First-principles data

Q: What does HSE06 on r2SCAN geometries give for an O atom (bonded to 1 In and 3 Zn; 2.90 Å from the defect) at an O vacancy holding one H (charge -1; as H on metal; the missing O was bonded to 1 In and 3 Zn; nearest metals In at 1.4 Å, Zn at 2.2 Å, Zn at 2.4 Å, Zn at 3.0 Å and In at 3.2 Å) in amorphous InGaZnO4 (remark: such values missed their lab check; a learned potential made the glass; metals trap two of the electrons, and in HSE06 such forms are almost never as stable as charge +1; includes a lasting rearrangement of the glass)?
A: The ¹⁷O quadrupole coupling C_Q (eQV_zz/h) is 1.16 MHz.

Task: estimate the HSE06 ΔSCF on r2SCAN geometries result for interstitial B in monoclinic HfO2 (P21/c) (charge +1, atom: B with 2 O at 1.41 to 1.43 Å and 3 Hf at 2.45 to 2.67 Å, part of the defect) (remark: such values missed their lab check, which had only other elements).
Answer: B 1s core-level binding energy shift relative to substitutional B on the Hf site in charge state -1 -1.40 eV

Task: estimate the transition-state theory on optB88-vdW//r2SCAN+rVV10 result for the reaction O-H* + InMe3 → O-InMe2* + CH4 (InMe3 = trimethylindium) on OH-terminated amorphous SiO2 (4.1 OH nm⁻²) (1.45 nm² cell, gas at 10 Pa) (remark: not checked against measurements; one patch of a glass that a learned potential made; the slab has a lower form).
Answer: Arrhenius-form activation energy for release of the gaseous product from the surface at 250 °C 0.10 eV and log10 of the first-order rate constant for desorption of the gaseous product in s⁻¹ at 250 °C 12.2

Q: What does RPBE ΔSCF on r2SCAN+rVV10 geometries give for an Al atom (bonded to 3 Cl, and to 3 Ru of the surface) of intact adsorbed AlCl3 on bare Ru(0001) (coverage 0.99 per nm²) (remark: its lab check passed, but had no case like this; its calibration, in a metal, may not carry over; at best metastable, as a reacted form is lower)?
A: The Al 2p3/2 core-electron binding energy (CEBE) from E_F on a scale anchored to one measured line is 73.52 eV.

Task: estimate the PBE0-D3(BJ)//ωB97X-D3(BJ) result for gaseous AlCl2Br (name: bromodichloroaluminium).
Answer: ionization energy without geometry relaxation 10.97 eV and IP_ad 10.71 eV

Q: What does rev-vdW-DF2 give for atomic H adsorbed on Si-terminated CoSi2(111) precovered with 16.1 Si per nm² (1.12 nm² cell)?
A: The net charge of the adsorbed species by Bader analysis is -0.60 e, the work function shift upon adsorption is -0.08 eV and the top harmonic vibrational frequency of the adsorbed species is 2043 cm⁻¹.

Task: estimate the harmonic transition-state theory on optB88-vdW//rev-vdW-DF2 result for the reaction BH3* → BH2* + H* on Mo(110) precovered with 10.7 O per nm² (1.12 nm² cell) (remark: the same calculation in rev-vdW-DF2 missed its lab check on clean surfaces' barriers; the layer has a lower arrangement that the search missed; the barrier may be far too high, as the path may not begin at the reactant's lowest pose; the layer rearranges into a higher form than its reference, and a lower one may exist; the barrier may be too low, as DFT didn't follow the whole path).
Answer: log10(k_1/s⁻¹), forward step, T = 200 °C 5.5, log10(k_1/s⁻¹), forward step, T = 300 °C 6.8 and log10(k_1/s⁻¹), forward step, T = 400 °C 7.8

Task: estimate the r2SCAN molecular dynamics result for the recoil ejection of SiF3 from the surface of initially bare Si(100), with buckled dimers (p(2×2)), then modified (added F: 16.9 per nm²) (kick along the outward normal to the group SiF3 as a whole, which has 1 Si-Si bond to the surface and whose Si lies 0.67 Å below the highest atom, 1.18 nm² cell at 0 K, one trajectory after a recoil of 4.183 eV).
Answer: maximum slab-atom displacement d_max as the SiF3 clears the surface 0.48 Å